DFT results

| crystal | symmetry | case | functional | remark | result |
|---|---|---|---|---|---|
| 4H-silicon carbide | - | carbon monovacancy adjacent to titanium replacing silicon, 4H polytype, charge -1, spin 1/2, on the hexagonal site of C and the quasi-cubic site of Si, about Cs symmetry, nucleus: Si with 3 C at 1.89 to 1.92 Å, 2.75 Å from the atom with the most spin, mean of 2 alike | PBEsol on HSE06 geometries | the isotropic part lacks core polarization | isotropic hyperfine constant a(²⁹Si) -139 MHz; ²⁹Si anisotropic hyperfine parameter b (with A∥ = a + 2b) -17.2 MHz |
| α-alumina | - | yttrium replacing aluminum, charge +1, spin 1/2, about C1 symmetry, nucleus: Al with 6 O at 1.84 to 1.98 Å, 1.88 Å from the atom with the most spin | r²SCAN on HSE06 geometries | the isotropic part lacks core polarization | ²⁷Al isotropic hyperfine coupling constant -15.5 MHz; ²⁷Al anisotropic hyperfine constant b (A∥ = a + 2b) 0.62 MHz |
| breaking of the Ga-O bond in [Ga(OH)3-OSi(OH)3]⁻ (a model cluster for gallium silicate) by HCl in aqueous solution | - | 3 additional explicit water molecules, 1 M pre-associated etchant, alternative to the lowest pathway found, incoming group binds to the metal first | LC-ωPBE-D3(BJ)/SMD//B3LYP-D4 | this method missed its lab check; the vibrations don't confirm a saddle; the metal has fewer neighbors than in many solids, so may react far more easily than its film; the metal may hold too few waters; ωB97M-V's barriers on metals are below measured ones; forms with a further bridge, which can be much lower, were left out | ΔG‡(25 °C, largest rise from reactants or any earlier minimum) 57.4 kJ/mol |
| clean TiN(100) | - | reaction [C2H3O2]* + Ru(C6H6)(chd) → [C2H3O2]Ru(C6H6)* + chd (Ru(C6H6)(chd) = (benzene)(1,3-cyclohexadiene)ruthenium) at a full inhibitor layer of acetic acid (bound by AcOH → C2H3O2* + ½ H2; 5.6 per nm²), surface cell area 1.78 nm² | r²SCAN+rVV10 | not checked against measurements; a spectator ligand has slipped on or left its metal | reaction energy to the adsorbed products, relative to the separated reactants 2.84 eV; ΔE_r for non-interacting reactants going to non-interacting products 3.38 eV |
| TaCl3(NC4H8)⁻ formation by electron attachment to gas-phase TaCl4(NC4H8) with loss of a neutral chlorine atom | - | ligand: pyrrolidino | ωB97M-V//ωB97X-D3(BJ) | not checked against measurements; a ground state's spin is unsure | thermodynamic threshold (T = 0 K) 2.73 eV |
| the reaction Ir(CH2CHCHCH2)Cp(g) + 9 NH3(g) → Ir(s) + 9 HCN(g) + 29/2 H2(g) | - | - | rev-vdW-DF2 | this method missed its lab check, putting depositions too far uphill | electronic reaction energy ΔE_r 17.49 eV; thermodynamic driving force as ΔG of reaction at 200 °C, each gas at 1 bar 5.54 eV; thermodynamic driving force as ΔG of reaction at 300 °C, each gas at 1 bar 3.74 eV; thermodynamic driving force as ΔG of reaction at 400 °C, each gas at 1 bar 1.90 eV |
| Al interstitial inside the layer of free-standing monolayer 2H-WSe2 | - | - | rev-vdW-DF2 | - | most stable charge state for E_F at midgap 0.00 e |
| Pt in place of one Ni atom in the top plane of the Ni-terminated δ-Ni2Si(100) surface | - | axes b < a < c | RPBE on rescaled rev-vdW-DF2 geometries | the same calculation in rev-vdW-DF2 missed its lab check on pure metals; run without spin, though it may be magnetic | E_seg (vs. equivalent site 4.4 Å deep, negative when this site is preferred) -0.37 eV |
| wurtzite GaN | P63mc | vacancy on Ga's site, charge -3, no free-carrier scattering, 1e20 defects/cm³ | r²SCAN + T-matrix and Boltzmann transport | this method missed its lab check on dopants that give free carriers; the defect's scattering is probably a little low; a lower structure may have been missed; this charge state may not be the stable one | lattice thermal conductivity perpendicular to the c axis at 300 K 89.9 W/(m K); lattice thermal conductivity along the c axis at 300 K 87.3 W/(m K) |
| a-InGaZnO4 (cooling rate 270 K/ps) | - | O atom (bonded to 1 In and 3 Zn; 2.71 Å from the defect) at an O vacancy holding two H (charge 0; as two H on metals; the missing O was bonded to 2 In, 1 Ga and 1 Zn; nearest metals Ga at 1.8 Å, In at 2.2 Å, In at 2.3 Å, Zn at 2.3 Å and In at 3.6 Å) | HSE06 on r²SCAN geometries | such values missed their lab check; a learned potential made the glass | ¹⁷O quadrupole coupling C_Q (eQV_zz/h) 3.10 MHz |
| C_O with added F near the a-Al2O3/a-InGaZnO4 interface | - | a-InGaZnO4 side of interface 1, d = 2.8 Å | HSE06 hybrid DFT | one site in one model; includes a wider rearrangement of the stack; an unsure charge correction; not checked against measurements | F binding energy at fixed charge state q = +4 (free-atom reference, positive = bound) 3.62 eV; binding energy of F relative to a free F atom (positive if bound), Fermi level at the VBM of amorphous InGaZnO4 3.62 eV; energy required to remove the F atom to a free atom, with the Fermi level at midgap of amorphous InGaZnO4 3.75 eV; binding energy with respect to atomic F (positive = exothermic binding) at E_F = E_C of amorphous InGaZnO4 5.06 eV |
| bare Ru(0001) slab | - | reaction Hf(NMe2)4 → C8H23HfN4* + H* (by C-H scission; Hf(NMe2)4 = tetrakis(dimethylamido)hafnium) at a full inhibitor layer of 3-hexyne (bound by hexyne → C6H9* + ½ H2; 3.2 per nm²), surface cell area 1.57 nm² | r²SCAN+rVV10 | not checked against measurements | ΔE_TS (vs. separated reactants) 1.03 eV; E_TS − E_IS, with the adsorbed state as initial state (IS) 1.91 eV; ΔE‡ shift of the TS level by the inhibitor (inhibited − uninhibited, best site on each) 4.60 eV |
| AlMe2(OiPr) adsorbed on hydroxylated monoclinic ZrO2(-111), with 4.5 bridging OH per nm² | - | undissociated, 0.75 molecules/nm² | RPBE-D3//r²SCAN+rVV10 | not checked against measurements; counts from the monomer, though the vapour can be largely dimers; a bond of the surface opens | E_slab+ads − E_slab − E_ads,free -2.68 eV |
| Mo(110) with 0.9 F/nm² on the terrace | - | etch step *MoF5 + *F → MoF6(g) (the Mo is an adatom, and takes F from the terrace), 1.12 nm² supercell | rev-vdW-DF2//r²SCAN+rVV10 | not checked against measurements; the initial surface has a lower form | reaction energy to the separated products 4.40 eV; reaction energy, final state the adsorbed product in its most stable form found 1.81 eV |
| O vacancy in the vicinity of the a-In3GaZn2O8/a-Al2O3 interface | - | a-Al2O3 side, 1.4 Å from interface 2, site with 3 Al nearest neighbors | HSE06 hybrid DFT | one site in one model; one charge is only metastable; a nearby site is lower; a lower state of another sort isn't counted; includes a wider rearrangement of the stack; not converged with the cell's size; a lower structure may be missing; this method missed its lab check; includes rebonding | energy of the vertical +1 → +2 charge transition level measured from the valence band edge of amorphous In3GaZn2O8 0.36 eV; ionic relaxation energy in charge state +2 after a vertical transition from charge state +1 3.20 eV; total mass-weighted displacement, +2/+1 22.8 amu^½ Å |
| MeSO3H adsorbed on amorphous SiO2 with 4.1 Si-CH3 per nm² | - | undissociated, 0.69 molecules/nm² | rev-vdW-DF2//r²SCAN+rVV10 | not checked against measurements; one small patch, and a learned potential made the glass | E_slab+ads − E_slab − E_ads,free -0.71 eV |
| hydroxylated wz-ZnO(0001) (5.6 μ-OH nm⁻²) | - | O atom (in C2F3O2; bonded to C, and to Zn of the surface; one of 2 alike) of the adsorbed product of the step OH* + CF3COOH → O2CCF3* + H2O, surface coverage 0.92 nm⁻² | HSE06 ΔSCF on r²SCAN+rVV10 geometries | its lab check passed, but had no case like this; the slab has an unscreened polarization field; the slab's own field lowers the top's lines by roughly 0.2 eV against the substrate's; the product may have lower forms | oxygen 1s ionisation energy referred to the adsorbate-free surface's vacuum level after calibration against a single measured line 535.71 eV; E_B(O 1s) − E_B(substrate O 1s) 2.60 eV |
| gaseous Ti(OiPr)4⁻ | - | doublet, anion of: tetraisopropoxotitanium (TTIP) | ωB97X-D3(BJ) | - | ZPE correction 10.655 eV |
| Si0.5Ge0.5(100)-(2×1), with one H on each dimer atom | - | etch step (*Ge)2(*GeH)SiF + HF(g) + H2O(g) → (*Ge)2SiF2 + *GeH2 + H2O(g) (HF breaking the Si-Ge dimer bond, with H2O as the proton's relay), initial bond lengths at one Si site: Si–F 1.61 Å, Si–Ge 2.38, 2.39, 2.45 Å, cell area 1.22 nm² | HSE06-D3(BJ)//r²SCAN+rVV10 | r2SCAN+rVV10 missed its lab check on barriers; a higher saddle may lie on the way; a lower path may exist; one random arrangement of the alloy; the saddle covers only a later part of the step | forward activation barrier starting from the adsorbed reactant 0.95 eV; apparent activation barrier relative to the separated reactants 0.16 eV |
| rhodium | Fm-3m, no. 225 | interstitial bromine diffusion | RPBE + harmonic transition-state theory on rescaled r²SCAN geometries and vibrations | not checked against measurements; the small cell strains the interstitial, raising its energy; the small cell strains the saddle, raising its energy; most of the impurity would be trapped at vacancies, so a measured diffusivity would be lower | log₁₀ D (D in m²/s) at 100 °C -22.3; log₁₀ D (D in m²/s) at 400 °C -14.9; log₁₀ D (D in m²/s) at 800 °C -11.5; apparent activation energy of the diffusion coefficient at 400 °C 1.23 eV; log10 of the diffusion pre-exponential factor D_0 (m²/s) at 400 °C -5.7 |
| amorphous In-Ga-Zn oxide (In:Ga:Zn = 3:1:1) | - | O atom (bonded to 3 In and 1 Zn at 2.02 to 2.22 Å), defect-free, quenched sample 3 | HSE06 on r²SCAN geometries | such values missed their lab check; a learned potential made the glass | ¹⁷O quadrupole coupling C_Q (eQV_zz/h) 2.32 MHz |
| SiH(SiH3)2-GeH3 in an aqueous medium | - | unreacted, with the bond to be attacked shown as a dash | ωB97M-V/SMD//B3LYP-D4 | - | Si-Ge WBO (bond to leaving group) 0.99; IAO charge on the central Si atom 0.04 e; IAO charge on the leaving Ge 0.25 e; HOMO eigenvalue -9.611 eV; LUMO energy (may be a diffuse state) 1.115 eV |
| Ru monomer on W(100) | - | - | RPBE | the same calculation in r2SCAN+rVV10 missed its lab check on metal adatoms | E_ad, free-atom reference (negative for exothermic adsorption) -6.404 eV |
| perovskite SrTiO3 supercell of 8 formula units with 1 Sr vacancy and 1 O vacancy | - | minimum-energy configuration among those examined, no residual stress, sp. gr. Cm | r²SCAN+rVV10 | not checked against measurements | effective number of neighbours coordinating titanium 5.5; largest Ti displacement magnitude u_max from ideal positions 0.15 Å; largest O displacement magnitude u_max from ideal positions 0.27 Å |